First-principles data

When In3Au2Ba2 [#12] is calculated with r2SCAN, the elastic constant (C46) is -0.3 GPa.
When CuPtPdMg [#216] is calculated with r2SCAN, the elastic constant (C11) is 184 GPa, the elastic constant (C12) is 138 GPa and the elastic constant (C44) is 93.9 GPa.
When NiBaN3 [#12] is calculated with r2SCAN, the elastic constant (C11) is 83.7 GPa, the elastic constant (C12) is 26.8 GPa, the elastic constant (C13) is 16.0 GPa, the elastic constant (C22) is 43.6 GPa, the elastic constant (C23) is 25.4 GPa and the elastic constant (C33) is 75.4 GPa.
We ran r2SCAN on HfCa4N4 [#2] and found that its elastic constant (C45) is 10.0 GPa, its elastic constant (C46) is 2.0 GPa and its elastic constant (C56) is -0.8 GPa.
When CaB2S3O13 [#11] is calculated with r2SCAN, the elastic constant (C11) is 135 GPa, the elastic constant (C12) is 17.8 GPa, the elastic constant (C13) is 8.0 GPa, the elastic constant (C22) is 111 GPa, the elastic constant (C23) is 30.0 GPa and the elastic constant (C33) is 84.1 GPa.
When MoNb9O25 [#5] is calculated with r2SCAN+U, the elastic constant (C11) is 277 GPa, the elastic constant (C12) is 119 GPa, the elastic constant (C13) is 62.8 GPa, the elastic constant (C22) is 306 GPa, the elastic constant (C23) is 119 GPa and the elastic constant (C33) is 278 GPa.
When Y2VO5 [C2/c] is calculated with r2SCAN+U, the elastic constant (C11) is 194 GPa, the elastic constant (C12) is 73.7 GPa, the elastic constant (C13) is 77.6 GPa, the elastic constant (C22) is 162 GPa, the elastic constant (C23) is 21.5 GPa and the elastic constant (C33) is 186 GPa.
When Cu3Ni2Ti2 [#12] is calculated with r2SCAN, the elastic constant (C11) is 263 GPa, the elastic constant (C12) is 144 GPa, the elastic constant (C13) is 110 GPa, the elastic constant (C22) is 216 GPa, the elastic constant (C23) is 172 GPa and the elastic constant (C33) is 217 GPa.
When AuPt3Hf2 [#99] is calculated with r2SCAN, the elastic constant (C11) is 259 GPa, the elastic constant (C12) is 185 GPa, the elastic constant (C13) is 146 GPa, the elastic constant (C33) is 333 GPa, the elastic constant (C44) is 76.9 GPa and the elastic constant (C66) is 128 GPa.
We ran r2SCAN on KNbO8P2 [#14] and found that its elastic constant (C46) is -0.2 GPa.
We ran r2SCAN on Ga2Pd4La3 [#12] and found that its elastic constant (C11) is 113 GPa, its elastic constant (C12) is 73.8 GPa, its elastic constant (C13) is 65.1 GPa, its elastic constant (C22) is 139 GPa, its elastic constant (C23) is 72.5 GPa and its elastic constant (C33) is 110 GPa.
We ran r2SCAN on Sc5PSe5 [#12] and found that its elastic constant (C46) is -0.1 GPa.